Simulation summary

the Ac-Ag-In compound Ac2AgIn3 in Cm, monoclinic was studied in DFT-r2SCAN, where its plasma frequency equals 2.53 eV, its rms Fermi velocity equals 3.81 ×10⁵ m/s, its resistivity times mean free path equals 32.9 ×10⁻¹⁶ Ω m², its lowest plasma frequency equals 2.14 eV, its highest plasma frequency equals 2.75 eV and its resistivity times mean free path along best axis equals 28.9 ×10⁻¹⁶ Ω m².